First-principles data

When monoclinic C8H4N2Se2 (space group #14) (at 1.5 GPa) is calculated with HSE06+D3, the ΔV/V is -10.11 %.

We ran r2SCAN on rhombohedral TlSbTe2 (space group #166) (at 4.5 GPa) and found that its ΔV/V is -10.14 %.

We ran HSE06 on ZrSiS4 (space group I41/amd) (at 2 GPa) and found that its ΔV/V is -2.210 %.

We ran r2SCAN+rVV10 on Ga3B4N4P3 (space group R3m) (at 4.5 GPa) and found that its ΔV/V is -3.938 %.

When Ba2In5Al3 (space group P-4m2) (at 1.5 GPa) is calculated with r2SCAN, the ΔV/V is -3.041 %.

We ran r2SCAN on tetragonal Ga5Ni2Pt2Ru (space group #99) (at 4 GPa) and found that its ΔV/V is -2.008 %.

We ran r2SCAN on tetragonal Pt4S (space group #114) (at 5 GPa) and found that its ΔV/V is -2.362 %.

We ran r2SCAN on tetragonal NaF5 (space group #141) (at 20 GPa) and found that its ΔV/V is -24.21 %.

We ran HSE06 on tetragonal Al5P2As3 (space group #119) (at 4 GPa) and found that its ΔV/V is -4.351 %.

We ran r2SCAN+D3(BJ) on trigonal Pt2TiS2Se4 (space group #156) (at 1.5 GPa) and found that its ΔV/V is -3.966 %.

When tetragonal CuGd2O4 (space group #139) (at 8 GPa) is calculated with PBEsol, the ΔV/V is -4.643 %.

We ran r2SCAN on Ti3NbC2N2 (space group R-3m) (at 3 GPa) and found that its ΔV/V is -1.019 %.